DFT results

## wurtzite cadmium selenide
HSEsol results
computed band-gap energy: 1.48 eV
experiment: band gap = 1.75 eV (hexagonal)